According to r²SCAN+D3(BJ)-ATM, Rb3ClIBr (Imm2) has a static dielectric constant of 5.3.

At the GGA-PBEsol level, double perovskite NaLa₂TaO₆ (under uniaxial strain of +3% in the [100] direction) shows a static dielectric constant of 31.7.